Relaxed structures from a DFT study of the etch step (*Ge)GeH2Cl → *GeCl + GeH2(g) (GeH2 leaving) on Ge(111), with one H on each top Ge atom

They can include metastable forms, forms that only their symmetry keeps from distorting, and reference structures, such as a clean host or a free molecule. Many lattices were held, and may come from another functional. Learned potentials proposed many of the starting structures, and made any amorphous part.

A slab (1 Cl, 55 Ge and 19 H atoms), relaxed in r2SCAN+rVV10 with the first 27 atoms held:
75
Lattice="11.9997 0 0 -5.9999 10.3921 0 0 0 27.5" pbc="T T F"
H 0 0 6
H 4 0 6
H 8 0 6
H -2 3.464 6
H 2 3.464 6
H 6 3.464 6
H -4 6.928 6
H 0 6.928 6
H 4 6.928 6
Ge 0 0 7.541
Ge 4 0 7.541
Ge 8 0 7.541
Ge -2 3.464 7.541
Ge 2 3.464 7.541
Ge 6 3.464 7.541
Ge -4 6.928 7.541
Ge 0 6.928 7.541
Ge 4 6.928 7.541
Ge 0 2.309 8.358
Ge 4 2.309 8.358
Ge 8 2.309 8.358
Ge -2 5.773 8.358
Ge 2 5.773 8.358
Ge 6 5.773 8.358
Ge -4 9.237 8.358
Ge 0 9.237 8.358
Ge 4 9.237 8.358
Ge -0.002 2.311 10.793
Ge 4 2.308 10.792
Ge 7.999 2.309 10.794
Ge -2 5.773 10.794
Ge 1.999 5.777 10.799
Ge 6.001 5.772 10.794
Ge -3.996 9.242 10.789
Ge 0.004 9.235 10.8
Ge 3.995 9.235 10.797
Ge 2 1.157 11.61
Ge 6 1.153 11.614
Ge 10 1.153 11.611
Ge 0.001 4.619 11.616
Ge 4 4.617 11.607
Ge 8.001 4.617 11.615
Ge -2 8.083 11.607
Ge 2.003 8.08 11.642
Ge 6.005 8.085 11.596
Ge 3.999 4.611 14.049
Ge -1.998 8.086 14.045
Ge 6.008 8.09 14.033
Ge 2 1.162 14.052
Ge 5.999 1.151 14.057
Ge 9.998 1.157 14.053
Ge 0 4.623 14.059
Ge 8.001 4.618 14.058
Ge 1.995 8.083 14.098
Ge 0.002 0.003 14.834
Ge 3.996 0 14.839
Ge -1.996 3.463 14.845
Ge 1.999 3.467 14.849
Ge 6.002 3.461 14.842
Ge -3.997 6.931 14.831
Ge 4.02 6.923 14.829
Ge 8.004 0.007 14.86
Ge -0.015 6.926 14.858
H 8.007 0.024 16.409
H -1.995 3.456 16.395
H 2.011 3.462 16.397
H 6.003 3.456 16.392
H -0.068 6.923 16.401
H 7.99 6.941 16.383
H -5.994 10.391 16.384
H -2.001 10.384 16.389
Ge 4.277 6.912 17.24
H 5.065 5.701 17.745
H 4.888 8.204 17.787
Cl 2.319 6.756 18.169

A slab (1 Cl, 55 Ge and 19 H atoms), relaxed in r2SCAN+rVV10 with the first 27 atoms held:
75
Lattice="11.9997 0 0 -5.9999 10.3921 0 0 0 27.5" pbc="T T F"
H 0 0 6
H 4 0 6
H 8 0 6
H -2 3.464 6
H 2 3.464 6
H 6 3.464 6
H -4 6.928 6
H 0 6.928 6
H 4 6.928 6
Ge 0 0 7.541
Ge 4 0 7.541
Ge 8 0 7.541
Ge -2 3.464 7.541
Ge 2 3.464 7.541
Ge 6 3.464 7.541
Ge -4 6.928 7.541
Ge 0 6.928 7.541
Ge 4 6.928 7.541
Ge 0 2.309 8.358
Ge 4 2.309 8.358
Ge 8 2.309 8.358
Ge -2 5.773 8.358
Ge 2 5.773 8.358
Ge 6 5.773 8.358
Ge -4 9.237 8.358
Ge 0 9.237 8.358
Ge 4 9.237 8.358
Ge 0.002 2.309 10.793
Ge 3.999 2.313 10.797
Ge 8.003 2.318 10.797
Ge -2.005 5.768 10.797
Ge 2.007 5.765 10.798
Ge 6.004 5.771 10.812
Ge -4.002 9.238 10.795
Ge -0.006 9.242 10.773
Ge 4.01 9.237 10.797
Ge 2.001 1.155 11.615
Ge 6.003 1.152 11.588
Ge 10.003 1.155 11.61
Ge 0.002 4.617 11.61
Ge -1.996 8.083 11.588
Ge 1.993 8.087 11.569
Ge 6.005 8.079 11.646
Ge 4.007 4.618 11.653
Ge 8.002 4.619 11.653
Ge 6 1.145 14.014
Ge -1.994 8.083 14.018
Ge 1.955 8.107 13.996
Ge 2.007 1.15 14.06
Ge 10.004 1.152 14.052
Ge 0.004 4.616 14.052
Ge 4.015 4.575 14.127
Ge 8.004 4.616 14.11
Ge 6.048 8.091 14.114
Ge 3.97 6.951 14.712
Ge 7.997 0.004 14.819
Ge -0.006 6.927 14.823
Ge -1.985 10.382 14.824
Ge 0.003 0.014 14.866
Ge 6.029 3.417 14.886
Ge -1.985 3.455 14.856
Ge 1.986 3.452 14.869
Ge -3.95 6.925 14.888
H 0.007 0.034 16.414
H 6.036 3.234 16.417
H -1.953 3.436 16.405
H 1.965 3.439 16.417
H -3.814 7.006 16.421
H 0.007 6.955 16.37
H -1.966 10.374 16.373
H 1.976 10.373 16.367
Cl 3.621 7.198 16.96
Ge 5.641 5.864 17.534
H 4.754 4.863 18.377
H 5.953 6.826 18.747
